Simulation summary

## RhC6N6H3 in P-31m, -2.4% biaxial strain in the (0001) plane
r²SCAN results
calculated smallest direct gap: 5.693 eV

## La<sub>3</sub>AgO<sub>6</sub> in P2/m, on the lattice of La3CuO6
r2SCAN+rVV10 results
calculated smallest direct gap: 1.603 eV

## ordered RuSi<sub>0.75</sub>Ge<sub>0.25</sub> in R3, +1.2% uniaxial strain along [1-100]
r²SCAN results
calculated smallest direct gap: 0.387 eV

## Ga<sub>2</sub>O<sub>3</sub> in Cmcm, on the lattice of Al2O3
HSE06 results
calculated smallest direct gap: 4.851 eV
measured: unstrained Ga2O3 (β, monoclinic, C2/m): smallest direct gap = 4.76 eV